DFT results

Q: What does HSE06 + SOC give for Zn0.8125Mg0.1875Se/Zn0.25Mg0.75S on GaAs(001)?
A: The CBM of the second layer relative to the first layer is 0.368 eV, the VBM of the first layer relative to the second layer is 1.20 eV, the calculated band gap of the first layer is 2.49 eV and the calculated band gap of the second layer is 4.06 eV.